First-principles data

the study of adsorption in HSE06+D4 (starting from r2SCAN+rVV10's structures) gives a (100)-oriented Ag3TaTe2Se2 surface [F-43m, cubic] an adsorption energy of sulfur from HSE06 with the D4 dispersion correction of 0.76 eV. the study of adsorption in HSE06+D4 (starting from r2SCAN+rVV10's structures) predicts that a (0001)-oriented Sr3AlN3 surface [P63/m, hexagonal] has an adsorption energy of sulfur from HSE06 with the D4 dispersion correction of -1.33 eV.